Simulation summary

The band of the bend of OH bonded to Si (mixed with the Si-O stretch of OH bonded to Si; the lower in wavenumber of 2 such; 3 modes per cell) at the reacting site after the step O-H* + Hf(OMe)4 → O-Hf(OMe)3* + MeOH on hydroxylated α-cristobalite SiO2(101) (single silanols, 4.9 OH/nm²) (simulation cell of 1.6 nm²) was studied in PBEsol (remark: not checked against measurements; the product may have lower forms), where its infrared band strength per cell for out-of-plane polarisation equals 78 km/mol.